{"compound": "bare diamond(100), with symmetric dimers (2×1)", "system": "Si atom (in C4H12NSi; bonded to N and 2 C, and to C of the surface) of reacted SiMe3(NMe2) (split into C4H12NSi (on C) and CH3 (on C)), at a coverage of 0.99/nm²", "method": "r2SCAN+rVV10", "remark": "other products may be lower", "length of the Si–N bond [Å]": 1.79, "distance from Si to its nearest bonded C neighbour [Å]": 1.87, "length of the longest silicon–carbon bond [Å]": 1.88, "d(Si–C_surf) [Å]": 1.95, "vertical offset Δz from the highest non-H atom of the pre-adsorption surface [Å]": 2.0}